Simulation summary

Crystal & Symmetry & Case & Theory & Remark & Surface formation energy [J m⁻²] \\
\hline
hexagonal K₃Na₃Ge₄O & P6₃mc & (101̄1) face & r2SCAN & - & 0.28 \\
rhombohedral Zn₃(IO₆)(IO₃) & R3 & (0001) face & r2SCAN & - & 0.34 \\
trigonal Cd₄Ta₂O₉ & P3̄c1 & (0001) face & r2SCAN & - & 0.75 \\
CaMgCd2S4 & Pc & (010) surface & r2SCAN & - & 0.43 \\
cubic BaSrHfGeO₆ & F4̄3m & (211) face & r2SCAN & - & 1.35 \\
tetragonal SnGe₂₅Si₁₄ & P4̄ & (110) face & r2SCAN & may be polar & 1.31 \\
hexagonal SrBeGeO₄ & P6₃ & (112̄0) face & r2SCAN & perhaps lowered by a distortion & 1.33 \\
Yb4SiTe2 & I-42d & (101) surface & r2SCAN & may be polar & 0.70 \\